First-principles data

Crystal & Symmetry & Theory & Permittivity at 633 nm (ε1) & Permittivity at 633 nm (ε2) \\
\hline
orthorhombic Ti$_2$Pd$_8$As & Immm & r2SCAN & 7.3 & 31 \\
tetragonal BaLaRh$_2$N$_2$ & P$\bar{4}$m2 & r2SCAN & 3.8 & 7.4 \\